Computed values

| formula | space group | functional | field gradient Vzz (B) [×10²¹ V/m²] | field gradient's asymmetry (B) | quadrupole coupling size (B) [MHz] | highest NQR line (B) [MHz] | field gradient Vzz (N) [×10²¹ V/m²] | field gradient's asymmetry (N) |
|---|---|---|---|---|---|---|---|---|
| C$_{12}$H$_{14}$B$_{2}$F$_{8}$N$_{2}$ | P2$_{1}$/c | r2SCAN+rVV10 | -0.055 | 0.99 | 0.054 | 0.031 | -1.43 | 0.09 |